Calculated properties

| formula | system | theory | remark | solution energy (taking up rock-salt BaO and giving off monoclinic ZrO2) [eV per Ba] |
|---|---|---|---|---|
| free-standing (001) slab of polar orthorhombic (Pca21) ZrO2 with 6 cation layers | polar c axis, 1×2 cell, 2 OH⁻ on the P+ face and 2 H⁺ on the P− face, 1 Ba_Zr + 1 V_O per 53 Å² cell, Ba in the outermost cation layer of the P+ face | r2SCAN+rVV10 | not checked against measurements; includes a lasting rearrangement of the host | -1.745 |